First-principles data

Crystal & Space group & System & Functional & Remark & Result \\
\hline
Ir$_{3}$NbY$_{2}$ & P6$_{3}$/mmc, no. 194 & tantalum replacing niobium, 1 out of 6 & TM & - & electronic density of states near the Fermi level (within about 0.4 eV) 0.677 states/eV per atom \\
Cd$_{2}$Se$_{3}$Zn(010) surface & Imm2, no. 44 & film 18.9 angstroms in thickness & PBEsol & - & VBM depth below vacuum 5.59 eV \\
BaPd$_{8}$Pt$_{4}$ & C2/m, no. 12 & neutral native platinum interstitial, 26-atom supercell, referenced to the pure elements & HSE06 & doubtful: it includes the strain energy of another functional's geometry & E$_{form}$ 1.91 eV \\
AgAu$_{4}$Pt(010) surface & Cmc2$_{1}$, no. 36 & film 7.4 angstroms in thickness & HSE06 & doubtful: the cells may differ in a second way, such as a distortion that only some of them made, so their differences needn't come from the stated change & E$_{vac}$ − E$_{F}$ 5.06 eV \\
MgPt5P & P4/mmm & Pb substituting for Mg, 1 in 4 & PBEsol & - & ΔE$_{sub}$ 2.20 eV \\
Ba6NiAu & P-31c & - & r2SCAN & - & unit-cell edge length a 7.894 Å; c 15.12 Å; theoretical density 4.393 g/cm^3; mean nearest-neighbour distance 3.139 Å; minimum nearest-neighbour distance 3.118 Å \\
In$_{2}$MgNiRh$_{4}$ & P4/mmm, no. 123 & neutral vacancy on the nickel sublattice, 32 atoms/cell & PBEsol & - & electronic density of states near the Fermi level (within about 0.4 eV) 0.775 states/eV per atom; spin polarisation in the vicinity of the Fermi level -19.01 %; total spin magnetic moment of the cell 5.039 μ_B; largest on-site spin moment 0.886 μ_B \\
Bi$_{2}$In$_{3}$La(001) surface & C2/c, no. 15 & film 13.8 angstroms in thickness & HSE06 & - & calculated bandgap 0.00 eV \\
ordered Cd$_{0.2}$Hg$_{0.6}$Zn$_{0.2}$Te(100) surface & Imm2, no. 44 & film 9.1 angstroms in thickness & r2SCAN & - & surface energy γ 0.18 J/m² \\
OSc$_{4}$ & C2/c, no. 15 & - & BEEF-vdW & - & electronic density of states near the Fermi level (within about 0.4 eV) 1.423 states/eV per atom \\
ordered Hf$_{0.2}$Zr$_{0.8}$C & C2/m, no. 12 & - & r2SCAN & - & electronic density of states near the Fermi level (within about 0.4 eV) 0.137 states/eV per atom \\
KLaTi2O6 & C2/m & - & HSE06 & - & unit-cell edge length a 11.37 Å; lattice parameter b 5.410 Å; c 5.883 Å \\